| Compound | Symmetry | Method | Result |
|---|---|---|---|
| γ-MgH2 | Pbcn | r2SCAN | elastic stiffness constant C44 36.6 GPa; elastic stiffness constant C55 40.5 GPa; elastic stiffness constant C66 42.4 GPa |
| Y2ZnGa2 | P4/mbm | r2SCAN | n(Y 4d) per atom summed over filled states 2.2; occupied Y 4d band centre relative to E_F -1.72 eV; n(Zn 3d) per atom summed over filled states 9.9; occupied Zn 3d band centre relative to E_F -7.13 eV; n(Ga 4s) per atom summed over filled states 1.2; occupied Ga 4s band centre relative to E_F -6.37 eV |
| C15H10Br2N2O2 | P-1 | r2SCAN+rVV10 | ⟨V_Bader⟩(C) 8.9 Å³; ⟨V_Bader⟩(H) 6.8 Å³; ⟨V_Bader⟩(O) 13.9 Å³; ⟨V_Bader⟩(N) 15.6 Å³; ⟨V_Bader⟩(Br) 37.2 Å³ |
| BaIr3Ge2 | P6/mmm | r2SCAN | electronic DOS at the Fermi energy 0.30 per eV per atom |
| Tl2InTiBr6 | P-1 | r2SCAN+U+rVV10 | hole effective mass at 13° from the b axis 2.2 m0; effective mass of holes at an angle of 23° to [1−10] 2.5 m0; m_h at 9° to the (001) plane normal 6.9 m0 |
| Zr5Ni4P4 | I4/m | r2SCAN | L* 74; colour parameter a* 2; CIELAB yellow-blue coordinate b* 5; metric chroma C*_ab 6 |
| MgIr4Zn2Sn | P4/mmm | r2SCAN | unscreened Drude plasma frequency ħω_p 6.56 eV; lowest plasmon energy 18.95 eV; solar absorptance at zero transmittance 41 %; fraction of daylight transmitted by a 10-nm-thick film 29 %; width of the hyperbolic frequency range 0.00 eV; average imaginary part of the interband relative permittivity (800–2500 nm) 12 |
| Ni9GaAs2 | P4/mmm | r2SCAN | L* 86; colour parameter a* 0.00; CIELAB yellow-blue coordinate b* 10; metric chroma C*_ab 10 |
| CuScSe2 | Pnma | r2SCAN | average electron effective mass 0.94 m0 |
| Y3Sc3In2 | Pmmm | r2SCAN | bulk elastic modulus 55 GPa |
| AcPdTeO6 | P-31c | r2SCAN | separation of the two highest valence bands in the VBM spin channel 0.00 eV |
| Zr6CoZn2 | P-62m | r2SCAN | ρλ along the worst axis 27.5 ×10⁻¹⁶ Ω m² |